Calculated properties

In₂MgTe₄ (I4/m) / HSE06 hybrid DFT / formation energy per atom: -0.54 eV per atom
InAg₄La (Cmmm) / DFT (PBEsol) / formation energy per atom: -0.25 eV per atom
Ga₄ScLuS₈ (C2/m) / HSE06 hybrid DFT / formation energy per atom: -1.11 eV per atom
In₅Cd (P4/mmm) / WC (remark: doubtful: it includes the strain energy of another functional's geometry) / formation energy per atom: 0.01 eV per atom
Au₂SiBi₂ (P2₁/m) / optB88-vdW (remark: doubtful: it includes the strain energy of another functional's geometry) / formation energy per atom: 0.11 eV per atom
Au₂SiSb (R3̄m) / optB88-vdW (remark: doubtful: it includes the strain energy of another functional's geometry) / formation energy per atom: 0.06 eV per atom
AuCs₂As (Cmcm) / DFT-LDA / formation energy per atom: -0.59 eV per atom
AlZnPS (R3m) / PET-MAD-S 1.6 (machine-learned potential) / formation energy per atom: -0.89 eV per atom
CsGeF3 (R3c) / r2SCAN meta-GGA / formation energy per atom: -2.63 eV per atom
Ru₂CaS₄O₂ (C2) / DFT-LDA / formation energy per atom: -1.02 eV per atom
As4Te5 (P21/m) / MS0 (remark: doubtful: it includes the strain energy of another functional's geometry) / formation energy per atom: 0.09 eV per atom
AuPd₂Sc₃ (P4/mmm) / r2SCAN meta-GGA / formation energy per atom: -0.91 eV per atom
WZr3Se4Te4 (P3m1) / r2SCAN meta-GGA (remark: doubtful: it includes the strain energy of another functional's geometry) / formation energy per atom: -0.84 eV per atom
HgZn3S3Se (R3m) / SOGGA / formation energy per atom: -0.57 eV per atom
Al₄ScY (F4̄3m) / r2SCAN+D3(BJ) / formation energy per atom: -0.57 eV per atom
WHg₃N₄ (I4̄2m) / DFT (PBEsol) / formation energy per atom: 0.47 eV per atom
Sn₈Cu₂AgIn (I4/mmm) / HSE06 hybrid DFT / formation energy per atom: 0.11 eV per atom
Ga₂AuAgSe₄ (I4̄) / r2SCAN meta-GGA / formation energy per atom: -0.46 eV per atom
AlMo₂ (P6₃/mmc) / SevenNet-l3i5 (machine-learned potential) / formation energy per atom: 0.03 eV per atom
ZnNi₂Pd (P4/mmm) / rMS-RPBEl / formation energy per atom: -0.17 eV per atom
ZnCa₂AsSb (Cmc2₁) / DFT (PBEsol) / formation energy per atom: -0.89 eV per atom
VW₃ (Cmmm) / SevenNet-l3i5 (machine-learned potential) / formation energy per atom: -0.07 eV per atom
HgAu₂SiSSe₃ (Cm) / PBEsol+D3(BJ) (remark: doubtful: it includes the strain energy of another functional's geometry) / formation energy per atom: -0.05 eV per atom
Ga₄PAsSb₂ (P4̄m2) / rSCAN / formation energy per atom: -0.31 eV per atom
PtZrS₂Se₂ (C2/m) / r2SCAN meta-GGA (remark: doubtful: it includes the strain energy of another functional's geometry) / formation energy per atom: -0.95 eV per atom
cubic perovskite CaCsCl₃ / BEEF-vdW / formation energy per atom: -2.49 eV per atom
Zn₃Hg₃S₅Se (P3m1) / DFT-LDA (remark: doubtful: it includes the strain energy of another functional's geometry) / formation energy per atom: -0.53 eV per atom
CaBa₂B₂O₆ (R3̄m) / r2SCAN meta-GGA / formation energy per atom: -3.13 eV per atom
Ga₂In₃B₂P₇ (R3m) / HSE06 hybrid DFT / formation energy per atom: -0.09 eV per atom
Al₄CuAg₂Ir (P3m1) / PET-MAD-S 1.6 (machine-learned potential) / formation energy per atom: -0.30 eV per atom
Sc2ZnC (P63/mmc) / PET-OMat-S (machine-learned potential) / formation energy per atom: -0.41 eV per atom
Ru₃NbTaZr (P4mm) / r2SCAN+rVV10 / formation energy per atom: -0.42 eV per atom